amorphous InGaZnO4 (cooled at 270 K/ps), Zn atom (bonded to 5 O; 2.81 Å from the defect) at interstitial H (charge +1; as a hydroxyl; nearest metals Zn at 2.4 Å, Zn at 2.5 Å, Ga at 2.6 Å, In at 2.8 Å and Zn at 2.8 Å) / LAK on r2SCAN geometries (remark: such values missed their lab check; a learned potential made the glass; includes a lasting rearrangement of the glass) / quadrupole coupling C_Q of ⁶⁷Zn 14.1 MHz